First-principles data

crystal  space group  functional  remark  top zone-centre optical mode [cm^-1]
CoGaIrSc  #216  MACE-MPA-0 (machine-learned potential)  without LO-TO splitting  254